Calculated properties

When a Zn atom (bonded to 4 O; 2.77 Å from the defect) at an O vacancy holding one H (charge +1; as H on metal; the missing O was bonded to 1 Ga and 3 Zn; nearest metals Ga at 1.8 Å, Zn at 2.1 Å, Zn at 2.3 Å, Zn at 2.8 Å and Zn at 2.9 Å) in amorphous InGaZnO4 (cooled at 270 K/ps) is calculated with LAK on r²SCAN geometries (remark: such values missed their lab check; a learned potential made the glass), the C_Q (e²qQ/h) of ⁶⁷Zn is 35.3 MHz. We ran HSE06 on O-site C neighboring an O vacancy (CO–VO) in ferroelectric orthorhombic hafnium oxide (charge -1, spin 1/2, on the O site with 3 Hf at a mean 2.10 Å and the O site with 4 Hf at a mean 2.18 Å, about C1 symmetry, nucleus: O with 4 Hf at 2.13 to 2.27 Å, 2.15 Å from the atom with the most spin) (remark: this charge is never the stable one; the electron may be partly the host's own) and found that its ¹⁷O HFC principal value A_ii (lowest in magnitude) is -14.7 MHz, its principal component of A(¹⁷O) with the second-largest magnitude is -14.8 MHz, its ¹⁷O principal hyperfine coupling constant (largest in magnitude) is -21.4 MHz and its A_iso^core(¹⁷O) is 1.45 MHz. We ran r²SCAN+rVV10 on the etch step (*Si)2(*SiH)GeF + HF(g) → (*Si)(*SiH)GeF2 + *SiH (HF breaking the Ge-Si back bond) on Si₀.₅Ge₀.₅(100)-(2×1), with one H on each dimer atom (at a site where one Ge atom starts bonded to F at 1.76, Si at 2.40, Si at 2.41, Si at 2.45 Å, 1.22 nm² cell) (remark: one random arrangement of the alloy) and found that its Ge-F separation at the saddle point (bond formed in the reaction) is 2.03 Å, its Si-H separation at the saddle point (bond formed in the reaction) is 1.87 Å, its F-H separation at the saddle point (bond broken in the reaction) is 1.11 Å, its Ge-Si separation at the saddle point (bond broken in the reaction) is 2.97 Å and its lower bound on the barrier's imaginary frequency along the reaction coordinate at the transition state is 622 cm-1. We ran harmonic transition-state theory on RPBE//rev-vdW-DF2 on the CHCHCHCHCC* + O* → CHCCHCHCC* + OH* step on the (110) surface of Mo (remark: a lower path, on which other bonds change too, may exist) and found that its 200 °C forward rate constant per site at unit coverages, log10(k/s⁻¹) is -4.5, its 300 °C forward rate constant per site at unit coverages, log10(k/s⁻¹) is -1.4, its 400 °C forward rate constant per site at unit coverages, log10(k/s⁻¹) is 0.8 and its base-10 logarithm of the per-site reverse rate constant in s⁻¹ at 300 °C and unit coverages is -0.5. We ran PBEsol ΔSCF on r²SCAN+rVV10 geometries on an N atom (bonded to 2 C and Ta, and to Si of the surface; N-C 1.48 Å, N-Ta 2.47 Å, N-surface Si 1.89 Å) of intact adsorbed Ta(NMe2)5 on bare Si(100), with buckled dimers (p(2×2)) (coverage 0.85 per nm²) (remark: its lab check passed, but had no case like this; partly dissociated, with a bond stretched by over 18%; at best metastable, as a reacted form is lower) and found that its N 1s BE (vs. E_vac of the adsorbate-free surface, one-point calibration to experiment) is 404.69 eV. When a surface W atom (bonded to H and 10 W, and to C of the adsorbate; level with the adsorbate-free surface's top heavy atom) beside intact adsorbed pyridine on adsorbate-free W(110) (coverage 0.88 per nm²) is calculated with RPBE ΔSCF on r²SCAN+rVV10 geometries (remark: its lab check passed, but had no case like this), the W 4f7/2 core-electron binding energy (CEBE) from E_F on a scale anchored to one measured line is 31.17 eV and the W 4f7/2 BE shift from the substrate signal is -0.23 eV. When the reaction 3 Mo(PF3)6(g) + 2 SiH2Cl2(g) → Mo3Si(s) + SiCl4(g) + 18 PF3(g) + 2 H2(g) is calculated with ωB97M(2) with measured sublimation enthalpies and rev-vdW-DF2's formation energy of the solid (remark: the same calculation in ωB97M-V missed its lab check), the change in enthalpy on reaction, ΔH, at 298 K is 7.60 eV. When gaseous GaHEt⁺ (singlet, cation of: ethylhydridogallium) is calculated with ωB97X-D3(BJ), the q_Hirshfeld(Ga) is 0.89 e, the net Hirshfeld charge on the single-atom hydrogen ligand of the central gallium is -0.01 e and the net Hirshfeld charge on the Et ligand is 0.13 e. When conversion of the ring species cyclo[CH₂CH₂CH₂CH₂CH₂]* to cyclo[CH₂CH₂CH₂CH₂CH]* with release of H* onto Ir(111) is calculated with harmonic transition-state theory on optB88-vdW//rev-vdW-DF2 (remark: the same calculation in rev-vdW-DF2 missed its lab check on barriers), the log10 k_f(200 °C) in s⁻¹ is 6.3, the log10 k_f(300 °C) in s⁻¹ is 7.5, the log10 k_f(400 °C) in s⁻¹ is 8.4, the base-10 logarithm of the per-site reverse rate constant in s⁻¹ at 300 °C and unit coverages is 7.0 and the log10 of the reactive sticking coefficient at 300 °C is -2.6. When Hf₀.₅Zr₀.₅O₂ with the monoclinic P21/c structure, Sc acceptors on 18.8% of the cation sublattice, O-site vacancies (4.69%) providing charge compensation (stress-free, one quasi-random Hf13Zr13Sc6O61 cell) is calculated with HSE06 on r²SCAN+rVV10 geometries (remark: not checked against measurements; the polar phase is strongly distorted; a more distorted form of the stress-free polar phase is lower), the energy referenced to the polar Pca21 structure is -62.5 meV per formula unit. We ran PBEsol on HSE06 geometries on Ti-site Al (AlTi) in rutile titanium dioxide [No. 136] (charge +1, spin 1, about Cs symmetry, nucleus: O with 3 Ti at 1.95 to 1.96 Å, 2.73 Å from the atom with the most spin, mean of 4 alike) and found that its ¹⁷O isotropic hyperfine coupling constant is -1.28 MHz, its oxygen-17 anisotropic hyperfine constant b, defined by A∥ = a + 2b is -2.94 MHz, its C_Q(¹⁷O) is 1.12 MHz and its local spin population from Voronoi analysis is 0.036 electrons. We ran r2SCAN on monoclinic (P21/c) ZrO2 with Al on 3.12% of the cation sites and Ta on 3.12% of the cation sites (stress-free, one quasi-random Zr30AlTaO64 cell) and found that its mean static dielectric constant at fixed strain is 20.3, its ε_min^S (static, smallest principal value) is 16.8, its intermediate principal value of the clamped static dielectric tensor is 21.2 and its largest principal static relative permittivity ε^S is 23.0.